* MgB16N16 (R3m): r²SCAN mean atomic volume 6.1 Å³/atom
* RbScF4 (Cmcm): r²SCAN mean atomic volume 17.7 Å³/atom
* Ba2SrB2N4 (Fd-3m), (331) surface: r²SCAN (remark: perhaps lowered by a distortion) surface energy γ 0.95 J/m2
* Ti12O23(110) slab (C2/m): r²SCAN work function 4.43 eV
* CuAu-ordered GaAlAs2 (P-4m2): the study of doping limits (r2SCAN, against HSE06's band edges) depth of the n-type pinning level below the bottom of the conduction band -0.28 eV, Fermi-level limit for hole doping, measured upward from the top of the valence band -0.49 eV
* MgTi4C2N3 (R-3m): r²SCAN formation energy per atom -1.39 eV atom⁻¹
* RbMgSb (P4/nmm): the study of doping limits (r2SCAN, against HSE06's band edges) depth of the n-type pinning level below the bottom of the conduction band -0.34 eV
* PtCu2Be9(211) slab (P-4m2): r²SCAN surface energy γ 2.32 J/m2
* Y2C2Te (Pnma): r2SCAN+rVV10 bulk elastic modulus 81 GPa
* Ti3CuSi3 (Cmcm), (001) surface: r²SCAN surface energy γ 1.96 J/m2
* jeppeite (K2Ti6O13) (C2/m), (110)-oriented surface: r²SCAN surface energy γ 0.80 J/m2
* MgScAlSe4 (P4122): r²SCAN formation energy per atom -1.46 eV atom⁻¹
* FeGeSi30 (P1): HSE06 theoretical Eg (with SOC) 1.22 eV
* CdCoS2(100) slab (Pna2_1), slab: large: the study of adsorption in HSE06+D4 (starting from r2SCAN+rVV10's structures) HSE06-D4 adsorption energy of H2O -0.78 eV
* brannerite-type MgV2O6: r²SCAN bulk elastic modulus 59 GPa
* Ba2HfO4 (I4/mmm): r²SCAN theoretical minimum direct band gap 4.06 eV